DFT results

hybrid DFT (HSE06) predicts that the (11-2) surface of CaMnF5 (C2/c) (ending in F over F and F, from the bulk band edges) has an ionization energy of 8.58 eV. DFT (r2SCAN) gives the (401̄) Ta₂Nd₂O₇Cl₂ surface (C2/m, monoclinic) (Cl termination above O, from the bulk band edges) (remark: 4f levels left out) an ionization energy of 7.39 eV. r2SCAN+rVV10 predicts that the (0001) surface of NaDySe2 (R-3m) (ending in half a plane of Na over Se, from the bulk band edges) (remark: 4f levels left out) has an ionization energy of 3.32 eV. hybrid DFT (HSE06) gives the (103) surface of Li2CuO2 (Immm) (ending in Li over O, from the bulk band edges) an ionization energy of 5.31 eV. DFT (r2SCAN) gives the (010) surface of Sr2NbN3 (C2/c) (ending in 2 Sr over 2 N, from the bulk band edges) an ionization energy of 2.53 eV. DFT (r2SCAN) gives the (001) Ba₂CuO₆H₆ surface (P2₁/c, monoclinic) (O termination above 2 H, Cu, half a plane of H and O, from the bulk band edges) an ionization energy of 4.96 eV. DFT (r2SCAN) predicts that the (101) surface of Cu2InGaS4 (I-4) (ending in S over In, S and Ga, from the bulk band edges) has an ionization energy of 5.31 eV. DFT (r2SCAN) gives the (001) surface of AgCrF7 (Pnma) (ending in 2 F (out of CrF2) over F, Cr (out of CrF2), F, 2 F, F, Ag, Ag, F, 2 F, F, CrF2, F, F and CrF2, from the bulk band edges) an ionization energy of 8.84 eV.